Simulation summary

a-InGaZnO4 functionalized with OH at 6.9 groups/nm², surface Ga atom (bonded to 3 O, and to O of the adsorbate; 1.2 Å below the adsorbate-free surface's top heavy atom) beside intact adsorbed AlMe2(OiPr), at a coverage of 0.86/nm² by HSE06 ΔSCF on r2SCAN+rVV10 geometries (remark: its lab check passed, but had no case like this; one small patch, and a learned potential made the glass; the surface is metastable, as it has a lower form; its calibration, in a metal, may not carry over; a bond of the surface opens) => Ga 2p3/2 core ionization energy (relative to the vacuum level of the surface with no adsorbate, calibrated using one experimental peak) 1122.47 eV